MoNiP₂ (space group P6₃/mmc), (0001) surface plane
functional: r2SCAN
r2SCAN-calculated energy of nondissociative adsorption of H₂: -0.86 eV

La₃Au₄ (space group R-3), (4-3-11) surface plane
functional: r2SCAN
work function: 3.12 eV

Zr₆PdZn (space group I4/mmm)
functional: r2SCAN
computed E_gap: 0.00 eV

HfCd (space group P4/nmm)
functional: r2SCAN
elongation of the Wulff shape: 1
equilibrium crystal shape (ECS) flatness: 1.41
largest {hkl} Wulff area fraction: 38 %
weighted surface energy γ̄ (Wulff shape): 1.36 J/m^2
formation energy at a particle size of 5 nm: 0.138 eV/atom
ECS sphericity: 0.93

Zn4Se3S (space group R3m), interstitial Mn
functional: the study of a defect (r2SCAN, against HSE06's band edges)
ΔHf of the defect at EF = E_VBM + Eg/2 in its most favorable growth limit: 1.57 eV
formation energy of the interstitial with the Fermi level at midgap, referenced to the pure element: 1.26 eV

MgMo₂O₄ (space group Fd-3m), (111) surface plane
functional: r2SCAN+U+rVV10
remark: may be polar
γ_surf: 2.04 J/m^2

Mn₂Pt₅Ga (space group Pbam), (010) surface plane
functional: r2SCAN
work function: 4.90 eV

CoRu₃Sn (space group Cm)
functional: r2SCAN
remark: the magnetic order is undecided
largest atomic magnetic moment: 1.65 Bohr magnetons
μ0M: 0.00 T
magnitude of the spin polarization at the Fermi level: 0.00 %
magnetic energy difference ΔE = E_other − EFM (lowest-energy other order): -1 meV per magnetic atom

CoNi₄ (space group R-3m)
functional: r2SCAN
formation energy per atom: 0.00 eV/atom

Zr₂Ag (space group I4/mmm), (001) surface plane
functional: r2SCAN
work function: 4.08 eV

Ca₂Pt₂Sb (space group C2/c)
functional: r2SCAN
bulk modulus B0: 84 GPa

CsAgSe₄ (space group P2₁2₁2₁), (001) surface plane
functional: r2SCAN+rVV10
γ_surf: 0.23 J/m^2